Computed values

We ran DFT (r2SCAN) on BiGa3Au4Ca2 in P-4m2 and found that its Au–Ga nearest-neighbor distance is 2.46 angstrom, its Au–Bi nearest-neighbor distance is 2.86 angstrom and its Ca–Ga nearest-neighbor distance is 3.37 angstrom.
We ran DFT (r2SCAN) on ReUB4 in Cmmm and found that its stiffness coefficient c44 is 254 GPa, its stiffness coefficient c55 is 216 GPa and its stiffness coefficient c66 is 225 GPa.
When C20H14Co in P-1 is calculated with r2SCAN+rVV10, the electron band mass is 3.00 m_0.
When AlTi2ScN in P4/mmm is calculated with DFT (r2SCAN), the mean Sc Bader volume is 10.8 Å^3, the mean Ti Bader volume is 12.3 Å^3, the mean Al Bader volume is 26.6 Å^3 and the mean N Bader volume is 12.4 Å^3.
When Ag3NaO2 in Ibam is calculated with DFT (r2SCAN), the magnitude of the O quadrupole coupling constant is 2.03 MHz and the highest pure quadrupole resonance frequency of oxygen is 0.541 MHz.
We ran DFT (r2SCAN) on InAgLa2S5 in Cmc21 and found that its G-modulus is 26.9 GPa, its E is 71.1 GPa, its Poisson's ratio is 0.32, its mass density is 5.37 g/cc, its inverse volume compressibility is 64.6 GPa and its elastic anisotropy (universal index) is 0.18.
When AlV3Ta2 in R-3m is calculated with DFT (r2SCAN), the partial DOS of Ta 5d states at EF per eV and Ta atom is 0.73, the partial DOS of V 3d states at EF per eV and V atom is 1.15 and the partial DOS of Al 3p states at EF per eV and Al atom is 0.14.
We ran DFT (r2SCAN) on Ga8Rh3Yb3 in Immm and found that its interband ε2 at 3 eV is 14 and its interband ε2 at 5 eV is 7.9.
We ran DFT (r2SCAN) on the 121Sb Mössbauer spectrum of La3Zn3Ge2SbO14 in P321 and found that its isomer shift (IS) at the Sb site relative to InSb is 7.96 mm/s, its Sb quadrupole interaction eQV_zz is 0.67 mm/s, its principal component of the electric field gradient at the antimony site is -1.53 ×10²¹ V/m² and its ηQ(Sb) is 0.00.
When Al4Mg4Y5 in I4/m is calculated with DFT (r2SCAN), the magnitude of the Al quadrupole coupling constant is 3.97 MHz and the highest pure quadrupole resonance frequency of aluminum is 1.13 MHz.
We ran DFT (r2SCAN) on NbSb3O8 in Pc and found that its energy above the ground-state hull is 3 meV/atom, its cohesive energy Ec is 4.96 eV/atom, its mass density is 6.08 g/cc and its ΔEf with SOC is -1.887 eV/atom.
We ran DFT (r2SCAN) on BiSn4In in C2/m and found that its mean In Bader volume is 24.5 Å^3, its mean Sn Bader volume is 28.3 Å^3 and its mean Bi Bader volume is 32.7 Å^3.